Calculated properties

DFT-LDA gives ZrSi5N8 (Pm) a volume per atom of 11.3 Å^3/atom.